First-principles data

crystal & space group & system & observed & functional & remark & result \\
\hline
tetragonal SrCu2O4 (strontium copper oxide) & I4_1/a, tetragonal & - & - & r2SCANh & - & electronic dielectric constant 6.66; lowest optical phonon frequency at Γ 149 cm⁻¹; highest Γ-point phonon frequency including LO–TO splitting 715 cm⁻¹ \\
trigonal Hg9Sc2Ge4F24 & P-3, trigonal & - & - & r2SCAN+D4, for the best-conducting or the mean polarisation & - & first plasmon energy E_p (best-conducting or mean polarisation) 4.27 eV \\
orthorhombic NiGaAlO4 (nickel gallium aluminum oxide) & Imma, orthorhombic & temperature: 300 & - & Boltzmann equation in r2SCAN+U+rVV10 & - & mean fractional linewidth ⟨Γ/ω⟩ at T = 300 K from the r2SCAN+U phonon Boltzmann equation 0.69 %; coherence fraction κ_C/κ_L at 300 K (r2SCAN+U, BTE) 0.99 % \\
CuFe2InSe4 & I-42m & - & - & PBEsol+U, on the structure from r2SCAN+U, of the electrons alone, at long wavelengths & - & birefringence magnitude 0.126; refractive index 3.107 \\
Li6TaTe4I3 & R3 & - & - & r2SCAN meta-GGA & - & volume 32.6 Å3/atom \\
rhombohedral CdInPTe & R3m, rhombohedral & temperature: 300 & - & Boltzmann equation in PET-MAD, on a structure that the potential relaxed and DFT didn't & - & average κ_L at 300 K (MLIP, BTE) 8.22 W/m-K; lattice contribution to the thermal conductivity at 300 K, maximum over all directions (Boltzmann transport, machine-learnt potential) 8.89 W/m-K; min. principal κ_L (300 K, BTE, MLIP) 6.87 W/m-K; lattice thermal conductivity anisotropy ratio κ_max/κ_min at 300 K (BTE, machine-learned potential) 1.29; orientation-averaged phonon thermal conductivity at 300 K excluding phonon-isotope scattering (BTE with MLIP force constants) 8.37 W/m-K; MLIP-BTE average phonon linewidth normalized by frequency at 300 K 1.08 % \\
NaZnSnSb & P212121 & - & - & r2SCANh & - & volume 26.4 Å3/atom \\
monoclinic BeV2O4 (beryllium vanadium oxide) & P2_1/c, monoclinic & - & - & r2SCAN+U & - & density 4.40 g cm⁻³; energy relative to competing phases 6 meV per atom \\
Ta3W4B2 & Cmmm & (110) surface & - & r2SCAN meta-GGA & - & workfunction 3.98 eV \\
tetragonal In5Pb2Te2 (indium lead telluride) & P4/nmm, tetragonal & - & - & r2SCAN, for the best-conducting or the mean polarisation & above a zero of ε1 at 1.62 eV that is too damped to count & first plasmon energy E_p (best-conducting or mean polarisation) 12.82 eV \\
tetragonal Mn2FeN3 (manganese iron nitride) & I4/mmm, tetragonal & - & - & r2SCAN meta-GGA & - & computed band gap 0.00 eV \\
orthorhombic Ca2AgBiTe4 (calcium silver bismuth telluride) & Cmmm, orthorhombic & - & - & HSE06 hybrid DFT & - & computed direct band gap 1.67 eV \\
orthorhombic SrCaCo2N2 (strontium calcium cobalt nitride) & Pmmm, orthorhombic & - & - & HSE06 hybrid DFT & - & computed band gap 0.76 eV \\
monoclinic As2Te2Se & P2_1/c, monoclinic & - & As2Te2Se (amorphous): optical gap 1.2 eV (absorption gap extrapolated to 0 K) & r2SCAN+D4 & - & computed band gap 0.82 eV \\
NbMoO4 & P212121 & - & - & r2SCAN+U & - & K_0 179 GPa \\
L12 Cu3Al & - & - & - & r2SCAN meta-GGA & - & K_0 152 GPa \\